Calculated properties

## bare (10-10) facet of hexagonal wurtzite ZnO, C atom (bonded to 2 H, C and S) of intact adsorbed EtSH, coverage 0.75 per nm²
r²SCAN on r²SCAN+rVV10 geometries results
remark: at best metastable, as a reacted form is lower
Bader charge of C (ground state): -0.07 e
Bader charge of C (with the core hole, counting its charge): -1.08 e
adsorbate's gain of Bader electrons with the core hole (which overstates the charge transfer): 0.18